DFT results

amorphous SiO2 with 4.1 OH per nm², band of the bend of CH bonded to two C and Hf (mixed with the C-C stretch of CH bonded to two C and Hf; the highest in wavenumber of 6 such; 2 modes per cell) at the reacting site after the step O-H* + O-Hf(C5H5)(NMe2)2* → (O)2Hf(C5H5)(NMe2)* + HNMe2 (earlier: HfCp(NMe2)3 binds at O-H and loses NMe2 as HNMe2), 1.5 nm² cell by r2SCAN+rVV10 (remark: one small patch, and a learned potential made the glass; the product may have lower forms) → band composition (share of the assigned motion) 56 %
clean Mo(110) surface, band of the in-plane vibration of H bonded to three Mo (mixed with the up-and-down vibration of H bonded to three Mo; the higher in wavenumber of 2 such; one mode per cell) at the reacting site after the step SiHMe3 → SiMe3* + H*, 1.1 nm² cell by r2SCAN+rVV10 (remark: the product may have lower forms) → band composition (share of the assigned motion) 63 %